First-principles data

Formula & Symmetry & Method & Result \\
\hline
Li3Lu3Zn2Ag & P-62m & PBEsol & transverse speed of sound in a polycrystal 1.544 km/s; elastic Debye temperature 191.4 K \\
LaLuY2O6 & No. 6 & PBEsol & transverse speed of sound in a polycrystal 2.465 km/s; elastic Debye temperature 344.9 K \\
Al2H5F & C2 & PBEsol & transverse speed of sound in a polycrystal 4.813 km/s; elastic Debye temperature 756.8 K \\
Pt2Ag3Au3 & No. 69 & HSE06 & transverse speed of sound in a polycrystal 1.605 km/s; elastic Debye temperature 210.2 K \\
CsLiTeBr5Cl & P1 & PET-OMAD-S (machine-learned potential) & transverse speed of sound in a polycrystal 1.121 km/s; elastic Debye temperature 112.5 K \\
Zr4Ti2AgIn & Pm & SevenNet-l3i5 (machine-learned potential) & transverse speed of sound in a polycrystal 1.552 km/s; elastic Debye temperature 190.8 K \\
Li2CdSnTe2Se2 & No. 42 & MACE-MPA-0 (machine-learned potential) & transverse speed of sound in a polycrystal 1.595 km/s; elastic Debye temperature 170.5 K \\
La3Ti3Al2C2 & No. 69 & HSE06 & transverse speed of sound in a polycrystal 3.273 km/s; elastic Debye temperature 393.5 K \\
Li4Zn4AsP3 & No. 8 & MACE-MPA-0+D3(BJ) (machine-learned potential) & transverse speed of sound in a polycrystal 2.911 km/s; elastic Debye temperature 392.1 K \\
BaPbCdO2Cl2 & Cm & PBEsol & transverse speed of sound in a polycrystal 1.649 km/s; elastic Debye temperature 195.0 K \\
Na2CdGeTe2Se2 & No. 5 & PBEsol & transverse speed of sound in a polycrystal 1.496 km/s; elastic Debye temperature 165.2 K \\
Cs4Na3LiSe4 & I-42m & PET-OMAD-S+D3(BJ) (machine-learned potential) & transverse speed of sound in a polycrystal 1.675 km/s; elastic Debye temperature 180.1 K \\
Mg3Hf2ZrIr3In3 & No. 44 & MACE-MPA-0+D3(BJ) (machine-learned potential) & transverse speed of sound in a polycrystal 2.300 km/s; elastic Debye temperature 296.3 K \\
In6AlP7 & No. 160 & PBEsol & transverse speed of sound in a polycrystal 2.738 km/s; elastic Debye temperature 312.5 K \\
Ga2Al3Sb5 & No. 5 & PBEsol & transverse speed of sound in a polycrystal 2.504 km/s; elastic Debye temperature 269.7 K \\
Ag6N2O6SeS & No. 146 & MACE-MPA-0 (machine-learned potential) & transverse speed of sound in a polycrystal 1.380 km/s; elastic Debye temperature 185.4 K \\
MgCuAgHfTe4 & No. 82 & PBEsol & transverse speed of sound in a polycrystal 1.284 km/s; elastic Debye temperature 138.4 K \\
Cd3ZnSeTe3 & Pmm2 & PBEsol & transverse speed of sound in a polycrystal 1.683 km/s; elastic Debye temperature 179.2 K \\
Ba5N2S2 & No. 12 & PBEsol & transverse speed of sound in a polycrystal 1.726 km/s; elastic Debye temperature 188.3 K \\
LiAgAl2Se3Te & No. 1 & PET-OMAD-S (machine-learned potential) & transverse speed of sound in a polycrystal 1.936 km/s; elastic Debye temperature 221.5 K \\
Ag4Zn2Si2Se5S3 & No. 1 & PBEsol & transverse speed of sound in a polycrystal 1.942 km/s; elastic Debye temperature 231.7 K; hole mass (harmonic mean over directions) 0.568 m_e \\
PbGeSi2O8 & No. 71 & PBEsol & transverse speed of sound in a polycrystal 4.077 km/s; elastic Debye temperature 634.3 K \\
Fe3Co4Ge2 & No. 164 & r2SCAN & transverse speed of sound in a polycrystal 3.308 km/s; elastic Debye temperature 485.2 K \\
Ca2WO5 & No. 15 & r2SCAN & transverse speed of sound in a polycrystal 3.397 km/s; elastic Debye temperature 476.6 K \\